## La3Ag2Sn (space group Cmmm), La migration by the vacancy mechanism, path: the easiest that leads in all three directions
r²SCAN on a learned potential's paths results
migration energy for three-dimensional diffusion: 0.57 eV

## Sr2SnS4 (space group Ama2), Sn vacancy, in the growth that favours it most
r²SCAN+rVV10 with HSE06 band edges results
remark: further charges may be stable
defect formation energy of the +3 charge state for E_F at the valence band edge: -0.48 eV
defect formation energy of the +2 charge state for E_F at the valence band edge: -0.39 eV
defect formation energy of the +1 charge state for E_F at the valence band edge: 1.20 eV
defect formation energy of the 0 charge state for E_F at the valence band edge: 2.53 eV
defect formation energy of the -1 charge state for E_F at the valence band edge: 5.00 eV
defect formation energy of the -2 charge state for E_F at the valence band edge: 7.15 eV